First-principles data

We ran HSE06 on a Ge_Al center in corundum (Al2O3) (charge 0, spin 1/2, about C3 symmetry, nucleus: Al with 6 O at 1.86 to 1.97 Å, 2.75 Å from the atom with the most spin) (remark: this charge is never the stable one; the isotropic part lacks core polarization) and found that its isotropic hyperfine parameter a for ²⁷Al is -3.00 MHz and its ²⁷Al anisotropic hyperfine constant b (A∥ = a + 2b) is 0.58 MHz.